First-principles data

low-quartz SiO₂(0001), bare, siloxane-terminated, C atom (in C3H8N; bonded to 3 H and N) of the adsorbed product of the step Hf(NEtMe)4 → Hf(NEtMe)3* + NEtMe*, adsorption density 0.70 nm⁻²
functional: HSE06 ΔSCF on r²SCAN+rVV10 geometries
remark: its lab check passed, but had no case like this; the product may have lower forms
binding energy Eb of the carbon 1s level with respect to the vacuum level of the surface without adsorbates (calibrated to one measured line): 291.68 eV

fluorinated m-HfO₂(001) with 7.6 bridging F/nm², C atom (bonded to 2 H, C and Zn, and to Hf of the surface) of intact adsorbed ZnEt2, adsorption density 0.95 nm⁻²
functional: PBEsol ΔSCF on r²SCAN+rVV10 geometries
remark: its lab check passed, but had no case like this; one of several forms of this termination; the surface is metastable, as it has a lower form
binding energy Eb of the carbon 1s level with respect to the vacuum level of the surface without adsorbates (calibrated to one measured line): 289.41 eV